G₀W₀@r2SCAN run on β-Ga2O3 (C2/m), start: r²SCAN finished: smallest direct energy gap from single-shot GW with r²SCAN orbitals and eigenvalues = 4.94 eV, energy of the minimum direct gap above E_g in r²SCAN-based G₀W₀ = 0.09 eV [measured: smallest direct gap 4.9 eV (β, ARPES)]